Computed values

Mo1 O6 Sc2 [I4̄2m] / DFT-PBEsol / ΔHf: -2.89 eV atom⁻¹
Al1 O8 Tl1 W2 [P3̄m1] / MACE-MPA-0 (machine-learned potential) / single-crystal elastic constant C44: 17.75 GPa / Hill-averaged Poisson ratio: 0.206 / longitudinal sound velocity vl (polycrystalline): 3.486 km s⁻¹ / speed of sound (shear waves, polycrystal): 2.122 km s⁻¹ / θD from the mean sound velocity: 268.5 K
Co1 Ir1 Nb2 Ni8 [P4̄m2], +1.6% uniaxial strain along [100] / DFT-r2SCAN / calculated band gap: 0.00 eV
C3 P1 Zr4 [R3̄m] / PET-OMat-S (machine-learned potential) / single-crystal elastic constant C44: 147.1 GPa / Hill-averaged Poisson ratio: 0.217 / longitudinal sound velocity vl (polycrystalline): 7.605 km s⁻¹ / speed of sound (shear waves, polycrystal): 4.569 km s⁻¹ / θD from the mean sound velocity: 619.0 K
C3 I1 N1 [P2₁/m], on the lattice of C3BrN / HSE06+D3 / avg. NN distance rNN: 1.341 angstrom / average distance from the I site to the atoms in its nearest-neighbour shell: 1.966 angstrom
W2CoPt9 [P4/mmm] / DFT-PBEsol / N(E) within ~0.4 eV of EF: 1.080 states/eV per atom / spin polarisation in the vicinity of the Fermi level: -35.65 % / GH: 110.7 GPa / Young's modulus (Voigt–Reuss–Hill average): 294.2 GPa / single-crystal elastic constant C11: 392.4 GPa / single-crystal elastic constant C12: 227.6 GPa
Ag3BiSe4 [I-42m] / r2SCAN+D3(BJ) / volume per atom: 27.8 Å³ per atom
LiSc2BiO6 [R3], R3 order with 75% unlike pairs / DFT-PBEsol / total energy with respect to the R3 configuration with 100% unlike-atom pairs: -18.03 meV atom⁻¹